Task: estimate the transition-state theory on rev-vdW-DF2//r2SCAN+rVV10 result for the reaction [C3H5O]* + HfCl4 → Cl* + [C3H5O]HfCl3* at a full inhibitor layer of acetone (bound by acetone → C3H5O* + ½ H2; 4.4 per nm²) on clean (0001) surface of ruthenium (supercell area 1.57 nm², p<sub>gas</sub> = 10 Pa) (remark: not checked against measurements; from a constrained structure, not a true saddle; the product can fall back, so it assumes a further step that takes 1 s; the top may be a constrained point on the way into the layer; with estimated vibrations).
Answer: log10 of the net turnover frequency in s⁻¹ at 150 °C, neglecting competing reactions -4.3, log10 of the net turnover frequency in s⁻¹ at 250 °C, neglecting competing reactions -6.0 and log10 of the net turnover frequency in s⁻¹ at 350 °C, neglecting competing reactions -7.1

Q: What does transition-state theory on optB88-vdW//r2SCAN+rVV10 give for the reaction Ru(acac)3 → Ru(acac)2* + acac* (Ru(acac)3 = tris(acetylacetonato)ruthenium) on bare Cu(111) (1.48 nm² cell, gas at 10 Pa) (remark: r2SCAN+rVV10 missed its lab check on sticking probabilities; a lower, reacted state exists; the product can fall back, so it assumes a further step that takes 1 s; the saddle may be that of another motion)?
A: The log10 of the net turnover frequency in s⁻¹ at 150 °C, neglecting competing reactions is -1.9, the log10 of the net turnover frequency in s⁻¹ at 250 °C, neglecting competing reactions is -4.4, the log10 of the net turnover frequency in s⁻¹ at 350 °C, neglecting competing reactions is -6.1 and the log10 of the net turnover frequency in s⁻¹ at 450 °C, neglecting competing reactions is -7.2.

Q: What does transition-state theory on HSE06-D3(BJ)//r2SCAN+rVV10 give for the reaction O-[C4H12NSi]* + WCl5 → O-WCl4* + [C4H12NSi]Cl at a full inhibitor layer of bis(dimethylamino)dimethylsilane (bound by SiMe2(NMe2)2 + H* → SiC4H12N* + C2H7N; 1.8 per nm²) on a-Al<sub>2</sub>O<sub>3</sub> with a surface OH coverage of 7.2 per nm² (supercell area 1.11 nm², p<sub>gas</sub> = 10 Pa) (remark: not checked against measurements; from a constrained structure, not a true saddle; one patch of a glass that a learned potential made; the slab has a lower form; the true top may be higher; with estimated vibrations)?
A: The log10 of the net turnover frequency in s⁻¹ at 250 °C, neglecting competing reactions is 4.0, the log10 of the net turnover frequency in s⁻¹ at 400 °C, neglecting competing reactions is 3.2 and the log10 of the net turnover frequency in s⁻¹ at 550 °C, neglecting competing reactions is 2.4.

Q: What does transition-state theory on ωB97M-V//r2SCAN+rVV10 give for the reaction O-[C3H9Si]* + Cu(dmap)2 → O-Cu(dmap)* + [C3H9Si]dmap (Cu(dmap)2 = bis(1-dimethylamino-2-propoxo)copper) at a full inhibitor layer of (dimethylamino)trimethylsilane (bound by SiMe3(NMe2) + H* → SiC3H9* + C2H7N; 2.8 per nm²), less one molecule per cell, on a-SiO<sub>2</sub> with a surface OH coverage of 4.1 per nm² (supercell area 1.45 nm², p<sub>gas</sub> = 10 Pa) (remark: not checked against measurements; an unconfirmed saddle; one patch of a glass that a learned potential made; the slab has a lower form; with estimated vibrations)?
A: The log10 of the net turnover frequency in s⁻¹ at 150 °C, neglecting competing reactions is -12.2, the log10 of the net turnover frequency in s⁻¹ at 250 °C, neglecting competing reactions is -10.5 and the log10 of the net turnover frequency in s⁻¹ at 350 °C, neglecting competing reactions is -9.3.

Task: estimate the transition-state theory on HSE06-D3(BJ)//r2SCAN+rVV10 result for the reaction O-[C6H11]* + MoO2Cl2 → O-MoOCl2(O[C6H11])* at a full inhibitor layer of 3-hexyne (bound by hexyne + H* → C6H11*; 2.5 per nm²), less one molecule per cell, on a-HfO<sub>2</sub> with a surface OH coverage of 6.7 per nm² (supercell area 1.19 nm², p<sub>gas</sub> = 10 Pa) (remark: not checked against measurements; from a constrained structure, not a true saddle; one patch of a glass that a learned potential made; the product can fall back, so it assumes a further step that takes 1 s; with estimated vibrations).
Answer: log10 of the net turnover frequency in s⁻¹ at 250 °C, neglecting competing reactions -8.7, log10 of the net turnover frequency in s⁻¹ at 400 °C, neglecting competing reactions -8.8 and log10 of the net turnover frequency in s⁻¹ at 550 °C, neglecting competing reactions -9.7

Task: estimate the transition-state theory on rev-vdW-DF2//r2SCAN+rVV10 result for the reaction CH3S* + H2 → MeSH + H* at a full inhibitor layer of methanethiol (bound by MeSH → CH3S* + ½ H2; 8.1 per nm²) on clean (110) surface of tungsten (supercell area 1.48 nm², p<sub>gas</sub> = 10 Pa) (remark: r2SCAN+rVV10 missed its lab check on layers' densities and losses; a higher saddle may lie on the way; the loss may only thin the layer).
Answer: log10 of the net turnover frequency in s⁻¹ at 150 °C, neglecting competing reactions -12.8, log10 of the net turnover frequency in s⁻¹ at 250 °C, neglecting competing reactions -9.8, log10 of the net turnover frequency in s⁻¹ at 350 °C, neglecting competing reactions -7.7 and log10 of the net turnover frequency in s⁻¹ at 450 °C, neglecting competing reactions -6.2

Q: What does transition-state theory on rev-vdW-DF2//r2SCAN+rVV10 give for the reaction [CH3O3S]* + Ru(tmm)(CO)3 → [CH3O3S]Ru(tmm)(CO)2* + CO (Ru(tmm)(CO)3 = tricarbonyl(trimethylenemethane)ruthenium) at a full inhibitor layer of methanesulfonic acid (bound by MeSO3H → CH3SO3* + ½ H2; 5.6 per nm²), less one molecule per cell, on pristine TiN(100) (supercell area 1.78 nm², p<sub>gas</sub> = 10 Pa) (remark: not checked against measurements; from a constrained structure, not a true saddle; its electronic state is in doubt; with estimated vibrations)?
A: The log10 of the net turnover frequency in s⁻¹ at 150 °C, neglecting competing reactions is -19.0, the log10 of the net turnover frequency in s⁻¹ at 250 °C, neglecting competing reactions is -15.8 and the log10 of the net turnover frequency in s⁻¹ at 350 °C, neglecting competing reactions is -13.6.

Q: What does transition-state theory on optB88-vdW//r2SCAN+rVV10 give for the reaction [C2H4S2]H* + Ru(EtCp)2 → [C2H4S2]Ru(EtCp)* + EtCpH (Ru(EtCp)2 = bis(ethylcyclopentadienyl)ruthenium) at a full inhibitor layer of 1,2-ethanedithiol (bound by ethanedithiol + NH2* → C2H5S2* + NH3; 3.4 per nm²) on amorphous Si3N4 with 4.3 NH2 and 4.3 NH per nm² (1.16 nm² cell, gas at 10 Pa) (remark: not checked against measurements; crowded by its periodic images; its edge-sharing tetrahedra may be unusually reactive; one patch of a glass that a learned potential made; the reference layer relaxed to a lower form; the slab has a lower form; with estimated vibrations)?
A: The log10 of the net turnover frequency in s⁻¹ at 150 °C, neglecting competing reactions is -7.8, the log10 of the net turnover frequency in s⁻¹ at 250 °C, neglecting competing reactions is -6.4 and the log10 of the net turnover frequency in s⁻¹ at 350 °C, neglecting competing reactions is -5.5.

Q: What does transition-state theory on HSE06-D3(BJ)//r2SCAN+rVV10 give for the reaction MoCl5 → MoCl4* + Cl* at a full inhibitor layer of ethanol (bound by EtOH + OH* → C2H5O* + H2O; 3.4 per nm²) on amorphous WO<sub>3</sub> with 4.1 × 10¹⁴ OH/cm² (model of W native oxide) (supercell area 1.46 nm², p<sub>gas</sub> = 10 Pa) (remark: not checked against measurements; one patch of a glass that a learned potential made; the product can fall back, so it assumes a further step that takes 1 s; with estimated vibrations)?
A: The log10 of the net turnover frequency in s⁻¹ at 250 °C, neglecting competing reactions is -1.3, the log10 of the net turnover frequency in s⁻¹ at 400 °C, neglecting competing reactions is -4.0 and the log10 of the net turnover frequency in s⁻¹ at 550 °C, neglecting competing reactions is -5.7.

Task: estimate the transition-state theory on rev-vdW-DF2//r2SCAN+rVV10 result for the reaction Hf(NMe2)4 → C8H23HfN4* + H* (by C-H scission; Hf(NMe2)4 = tetrakis(dimethylamido)hafnium) at a full inhibitor layer of butanethiol (bound by BuSH + OH* → C4H9S* + H2O; 3.8 per nm²), less one molecule per cell, on disordered RuO2 layer on Ru(0001), with 3.8 OH per nm² (a model of ruthenium's native oxide) (1.57 nm² cell, gas at 10 Pa) (remark: not checked against measurements; an unconfirmed saddle; its electronic state is in doubt; one patch of a glass that a learned potential made; the product can fall back, so it assumes a further step that takes 1 s; the reference layer relaxed to a lower form; with estimated vibrations).
Answer: log10 of the net turnover frequency in s⁻¹ at 150 °C, neglecting competing reactions -17.3, log10 of the net turnover frequency in s⁻¹ at 250 °C, neglecting competing reactions -17.5 and log10 of the net turnover frequency in s⁻¹ at 350 °C, neglecting competing reactions -17.7

Q: What does transition-state theory on r2SCAN+rVV10 give for the reaction C4H12NOSi* + H2O → C4H13NOSi + OH* at a full inhibitor layer of bis(dimethylamino)dimethylsilane (bound by SiMe2(NMe2)2 + H* → SiC4H12N* + C2H7N; 2.0 per nm²) on Mo native oxide, modeled as a-MoO<sub>3</sub> with 4.1 OH/nm² (supercell area 1.46 nm², p<sub>gas</sub> = 10 Pa) (remark: this method missed its lab check on layers' densities and losses; from a constrained structure, not a true saddle; one patch of a glass that a learned potential made; with estimated vibrations)?
A: The log10 of the net turnover frequency in s⁻¹ at 150 °C, neglecting competing reactions is -6.1, the log10 of the net turnover frequency in s⁻¹ at 250 °C, neglecting competing reactions is -4.3, the log10 of the net turnover frequency in s⁻¹ at 350 °C, neglecting competing reactions is -3.1 and the log10 of the net turnover frequency in s⁻¹ at 450 °C, neglecting competing reactions is -2.2.

Q: What does transition-state theory on HSE06-D3(BJ)//r2SCAN+rVV10 give for the reaction [C6H5N]H* + Ru(EtCp)2 → [C6H5N]Ru(EtCp)* + EtCpH (Ru(EtCp)2 = bis(ethylcyclopentadienyl)ruthenium) at a full inhibitor layer of aniline (bound by aniline + OH* → C6H6N* + H2O; 4.9 per nm²), less one molecule per cell, on hydroxylated (0001) surface of wurtzite ZnO with 5.6 bridging OH groups per nm² (supercell area 1.44 nm², p<sub>gas</sub> = 10 Pa) (remark: not checked against measurements; from a constrained structure, not a true saddle; the final products' energy is unknown; the polar slab has an unscreened field; with estimated vibrations)?
A: The log10 of the net turnover frequency in s⁻¹ at 150 °C, neglecting competing reactions is -76.1, the log10 of the net turnover frequency in s⁻¹ at 250 °C, neglecting competing reactions is -61.7 and the log10 of the net turnover frequency in s⁻¹ at 350 °C, neglecting competing reactions is -51.9.